First-principles data

The initial uptake of HfCl4 after the inhibitor butanethiol (100 Pa; a full layer wherever it stays) on bare TiC(100) versus amorphous SiO2 with 4.1 OH per nm² (precursor at 10 Pa) was studied in transition-state theory on rev-vdW-DF2//r2SCAN+rVV10 (no better than guessing on published processes) (remark: this method missed its lab check on sticking probabilities; first steps on ideal surfaces, not a film's selectivity; one patch of a glass that a learned potential made; the slab has a lower form; this approach missed its lab check on selectivity), where its lg of the uptake rate on TiC(100) relative to that on SiO2, at 150 °C equals 0.1, its lg of the uptake rate on TiC(100) relative to that on SiO2, at 250 °C equals 0.4 and its lg of the uptake rate on TiC(100) relative to that on SiO2, at 350 °C equals 1.